Q: What does DFT-PBEsol give for Au2Pb (space group I41/amd, no. 141)?
A: The Hill-averaged shear modulus G_H is 23.84 GPa, the Young's modulus (Voigt–Reuss–Hill average) is 66.54 GPa, the elastic constant C11 is 138.2 GPa, the elastic constant C12 is 84.81 GPa, the elastic constant C13 is 95.48 GPa and the elastic constant C33 is 129.7 GPa.